First-principles data

formula & symmetry & system & functional & remark & result \\
\hline
Ba2CaSr & #160 & (11-20) face, film 4.2 angstroms in thickness & r2SCAN+SOC & - & WF 2.42 eV \\
HgZnSe2 & P-4m2 & neutral Se vacancy, 32-atom cell & HSE06 hybrid DFT & - & average outward displacement of the defect's nearest neighbors -0.110 Å; displacement d_max of the most displaced host atom 0.804 Å \\
Cu2GaInSe2Te2 & #5 & - & HSE06 hybrid DFT & - & unit-cell parameter a 8.423 Å; length of lattice vector b 11.83 Å; cell length c 5.965 Å; ρ_calc 5.729 g/cm³; avg. NN distance r_NN 2.518 Å; β (conventional cell) 135.0 degrees \\
AsCrPd & #62 & (0 0 1) face, film 11.3 angstroms in thickness & DFT (PBEsol) & - & WF 4.46 eV \\
HSSeV & #6 & - & r2SCAN+D3(BJ) & doubtful & electron effective mass m* 0.90 m_0 \\
F6Fr2KRu & #225 & neutral K on the Fr site (KFr), 30-atom host supercell & HSE06 hybrid DFT & - & total magnetization of the cell 3 μB; max. atomic spin moment m_s 0.742 μB \\
BiTi2 & #139 & (1 0 0) face, film 10.2 angstroms in thickness & BEEF-vdW & - & WF 4.13 eV \\
Hf2TiO6 & P42/mnm & (001) surface, 4.7 Å film & HISS & - & theoretical band gap 4.03 eV \\